DFT results

DFT-LDA predicts that Ge4 Pd3 Pt1 (Pm) (remark: doubtful: it includes the strain energy of another functional's geometry) has an energy of formation of -0.5 eV per atom.